Computed values

## C₆H₂B₂Cl₂Se₄ (No. 2), pressure: 2 GPa
optB88-vdW results
remark: doubtful
hole effective mass mh* harmonically averaged over directions: 2.257 m_0